Calculated properties

Compound & Case & Method & Remark & Result \\
\hline
gas-phase reaction V(NEtMe)4 → V(NHMe)(NEtMe)3 + C2H4 & - & PBE0-D3(BJ) & not checked against measurements & reaction enthalpy at 298 K 99.1 kJ/mol; reaction entropy at 298 K and 1 bar 172 J/(mol K) \\
gas-phase reaction Al(C2H5)2(CH3O) → Al(C2H5)2 + CH3O & - & r2SCAN-D4//PBE0-D3(BJ) & not checked against measurements & reaction enthalpy at 298 K 454.7 kJ/mol \\
the gas-phase reaction NbH5 + NH3 → NbH4(NH2) + H2 & - & r2SCAN-D4//PBE0-D3(BJ) & not checked against measurements & reaction enthalpy at 298 K -148.9 kJ/mol \\
gas-phase reaction Si(iPr)Cl3 → SiHCl3 + propene & - & CCSD(T)//PBE0-D3(BJ) & not checked against measurements & reaction enthalpy at 298 K 132.2 kJ/mol \\
gas-phase reaction Pt(dmap)2 + H2O → Pt(OH)(dmap) + Hdmap & dmap: 1-dimethylamino-2-propoxo & ωB97M-V//PBE0-D3(BJ) & not checked against measurements & reaction enthalpy at 298 K 191.3 kJ/mol; Gibbs energy of reaction at 298 K and 1 bar 168 kJ/mol; Gibbs energy of reaction at 500 K and 1 bar 153 kJ/mol; Gibbs energy of reaction at 700 K and 1 bar 138 kJ/mol \\
the gas-phase reaction Rh(CH2CHCHCH2)Cp → Rh(CH2CHCHCH)Cp + H & - & ωB97M-V//PBE0-D3(BJ) & not checked against measurements & reaction enthalpy at 298 K 400.8 kJ/mol \\
gas-phase reaction Hf(MeCp)Et3 → Hf(MeCp)HEt2 + C2H4 & - & PBE0-D3(BJ) & not checked against measurements & reaction enthalpy at 298 K 129.4 kJ/mol; reaction entropy at 298 K and 1 bar 143 J/(mol K) \\
gas-phase oxygen transfer Ru(C2H5)Cp(CO) + N2O → RuO(C2H5)Cp(CO) + N2 & - & PBE0-D3(BJ)//ωB97X-D3(BJ) & the same calculation in ωB97M-V missed its lab check on transition metals' reaction enthalpies & reaction enthalpy at 298 K -66.3 kJ/mol \\